DFT results

At the r2SCAN+rVV10 level, Ba2OSe [Pmn21] shows an E_hull of 104 meV/atom, an energy of cohesion of 5.01 eV atom⁻¹ and a calculated density of 5.38 g/cm³. At the DFT-r2SCAN level, AlInAg6Ba2 [#12] shows a ħω_p of 3.12 eV, a Fermi velocity vF (rms) of 5.13 ×10⁵ m/s, a λ × ρ0 of 27.2 ×10⁻¹⁶ Ω m², a minimum unscreened plasma frequency of 3.09 eV, a highest plasma frequency ωp in any direction of 3.19 eV and a ρλ product along the best axis of 24.6 ×10⁻¹⁶ Ω m². According to DFT-r2SCAN, Sc8BiS4 [#87] has a ħω_p of 1.48 eV, a Fermi velocity vF (rms) of 1.94 ×10⁵ m/s, a λ × ρ0 of 50.4 ×10⁻¹⁶ Ω m², a minimum unscreened plasma frequency of 1.47 eV, a highest plasma frequency ωp in any direction of 1.48 eV and a ρλ product along the best axis of 42.3 ×10⁻¹⁶ Ω m². At the DFT-r2SCAN level, bcc Cr shows a volume dependence of the magnetic moment, ∂ln m/∂ln V of 1.59 and a bulk modulus B of 108 GPa. Experiment gives it a bulk modulus of 160.2 GPa. According to DFT-r2SCAN, Ta4Fe7Ge6 [Im-3m] has a mean Bader atomic volume of tantalum of 14.3 Å³, a mean Bader atomic volume of iron of 11.8 Å³ and a mean Bader atomic volume of germanium of 15.8 Å³. According to DFT-r2SCAN, ScMgGa2 [Cmcm] has a N_3d(EF) of Sc in states/(eV·Sc atom) of 0.82, a N_4s(EF) of Ga in states/(eV·Ga atom) of 0.038 and a N_4p(EF) of Ga in states/(eV·Ga atom) of 0.32. At the DFT-r2SCAN level, Sc4HfGa5 [P4/mmm] shows a bare intraband plasma frequency ħω_p of 4.29 eV, a lowest bare plasma energy over all polarisations of 3.29 eV, a lowest bulk plasmon energy of 14.58 eV, a solar absorptance at zero transmittance of 45 %, a fraction of daylight transmitted by a 10-nm-thick film of 24 % and a hyperbolic bandwidth of 0.00 eV. At the DFT-r2SCAN level, Sc4BaSi5O17 [#11] shows an average Bader charge of Ba of 1.66 e, an average Bader charge of Sc of 2.17 e, an average Bader charge of Si of 3.33 e and an average Bader charge of O of -1.59 e.